Calculated properties

formula, symmetry, functional, volume per atom [A^3/atom]
AuAlCl4, P-42c, HSE06+D3, 26.5